Calculations on rhenium on a lattice site in germanium (total spin moment of 1 μB in the 0 charge state and 0 μB in the -1 charge state) with DD-r²SCAN yield a transition level above valence band (0/-1) of 0.07 eV and a transition level below conduction band (0/-1) of 0.63 eV.